Simulation summary

When the (001) surface of CoPSe [P213] (13.8 Å film) is calculated with r²SCAN+rVV10, the computed band gap is 0.40 eV.